r²SCAN run on Fe1 Ni1 Pt1 [P3₁12], (101̄1) slab finished: γ_surf = 2.22 J m-2